First-principles data

Task: estimate the PBEsol result for a (001) film of In (about 13 Å thick, with Ag for the outermost In) (remark: doubtful).
Answer: density of states N(E) averaged over approximately EF ± 0.2 eV 0.348 states/eV per atom

Task: estimate the PBEsol result for NiCuSe2S2(1 1 0) in P2/m (slab thickness = 5.8 Å).
Answer: density of states N(E) averaged over approximately EF ± 0.2 eV 0.599 states/eV per atom

Task: estimate the r2SCAN result for AuInSn in C2/m.
Answer: density of states N(E) averaged over approximately EF ± 0.2 eV 0.360 states/eV per atom

Q: What does PBE+D3(BJ) give for an ultrathin sheet of O1-CoO2 in P-3m1 (3-layer slab)?
A: The density of states N(E) averaged over approximately EF ± 0.2 eV is 0.765 states/eV per atom, the near-EF spin polarization is -75.39 % and the max. atomic spin moment ms is 0.742 μB.

Q: What does PBE give for C40 TaSi2(0001) in P6_222 (slab thickness = 4.4 Å)?
A: The density of states N(E) averaged over approximately EF ± 0.2 eV is 0.604 states/eV per atom.

Q: What does PBEsol give for ThCu2Ge2(1 0 0) in I4/mmm (slab thickness = 4.1 Å)?
A: The density of states N(E) averaged over approximately EF ± 0.2 eV is 0.645 states/eV per atom.

Q: What does PBE give for a (111) surface slab of MnPt3 (around 9 angstroms thick, outermost manganese swapped out for niobium) (remark: doubtful)?
A: The density of states N(E) averaged over approximately EF ± 0.2 eV is 0.800 states/eV per atom.

Q: What does PBEsol give for AlB2P2As(11-20) in P3m1 (slab thickness = 10.0 Å)?
A: The density of states N(E) averaged over approximately EF ± 0.2 eV is 0.131 states/eV per atom.

Task: estimate the LDA result for Zr2Ir(1 0 1) in I4/mcm (slab thickness = 4.3 Å).
Answer: density of states N(E) averaged over approximately EF ± 0.2 eV 1.225 states/eV per atom

Q: What does PBE give for PbSiGe2 in P3m1?
A: The density of states N(E) averaged over approximately EF ± 0.2 eV is 0.203 states/eV per atom.

Q: What does LDA give for CoNiSi4(11-20) in R-3m (slab thickness = 5.6 Å) (remark: doubtful)?
A: The density of states N(E) averaged over approximately EF ± 0.2 eV is 0.560 states/eV per atom.

Q: What does PBE give for HfTaC2(11-20) in R-3m (slab thickness = 6.3 Å) (remark: doubtful)?
A: The density of states N(E) averaged over approximately EF ± 0.2 eV is 0.424 states/eV per atom.